compound & symmetry & functional & atomic volume [Å^3/atom] \\
\hline
monoclinic Tl$_2$Sc$_2$PaSe$_6$ & C2/m & r2SCAN+rVV10 & 29.0 \\
tetragonal MgRhIn$_4$ & I4/mcm & r2SCAN & 21.6 \\
tetragonal Ca$_2$Mg$_5$Zn$_2$Al & P4/mbm & r2SCAN & 23.0 \\
cubic Rb$_2$SrMnBr$_6$ & Fm$\bar{3}$m & r2SCAN+U+rVV10 & 35.1 \\
C14H18N2O4S & P-1 & r2SCAN+rVV10 & 8.7 \\
Cr2CoP3 & Pm & r2SCAN & 12.4 \\
tetragonal Mg$_4$Pd$_3$Ga & P4/mmm & r2SCAN & 16.3 \\
monoclinic CsIrP$_4$O$_{12}$ & P2$_1$ & r2SCAN & 14.4 \\
orthorhombic Ti$_3$Ta$_2$Rh & Cmmm & r2SCAN & 16.4 \\
monoclinic Ti$_2$GaAl$_6$ & C2/m & r2SCAN & 15.8 \\
cubic ScNiPtZn & F$\bar{4}$3m & r2SCAN & 14.7 \\
cubic Ca$_6$Si$_2$O & Fm$\bar{3}$m & r2SCAN & 24.1 \\
monoclinic BaSiP$_2$ & C2/c & r2SCAN+rVV10 & 24.5 \\
monoclinic RbAgLa$_2$Br$_8$ & P2/m & r2SCAN+rVV10 & 36.3 \\
Y4Rh2Au & R-3m & r2SCAN & 23.4 \\
tetragonal Ca$_2$GeN$_2$ & P4$_2$/mbc & r2SCAN & 15.6 \\
C2H2O4 & Pbca & r2SCAN+rVV10 & 9.0 \\
trigonal SrLa$_2$Mn$_3$O$_9$ & P$\bar{3}$c1 & r2SCAN+U & 11.7 \\
monoclinic Mn$_2$Si$_2$O$_7$ & C2/m & r2SCAN+U & 11.1 \\
monoclinic Au$_4$ZnSn & P2/m & r2SCAN & 18.4 \\
tetragonal La$_5$BiAs$_4$ & I4/mmm & r2SCAN+rVV10 & 30.8 \\
Ag6Zn2Ga & C2/c & r2SCAN & 16.5 \\
monoclinic La$_2$Cu$_2$Ge & C2/m & r2SCAN & 23.6 \\
orthorhombic Y$_2$CuGa$_3$ & Pmm2 & r2SCAN & 19.8 \\
monoclinic Nb$_{10}$Mo & C2/m & r2SCAN & 17.8 \\
cubic HfCoCuIn & F$\bar{4}$3m & r2SCAN & 15.8 \\
monoclinic K$_4$Pb$_9$ & P2$_1$/m & r2SCAN & 39.5 \\
tetragonal Hf$_2$Pt$_3$ & I4/mmm & r2SCAN & 17.6 \\
monoclinic CaGa$_2$Cl$_8$ & C2/m & r2SCAN+rVV10 & 27.7 \\
triclinic C$_{11}$H$_{16}$ClNO$_3$ & P$\bar{1}$ & r2SCAN+rVV10 & 8.9 \\
Ba13Sn8Si6P22 & I-42m & r2SCAN+rVV10 & 27.1 \\
orthorhombic Mg$_3$RhCu & Cmcm & r2SCAN & 16.2 \\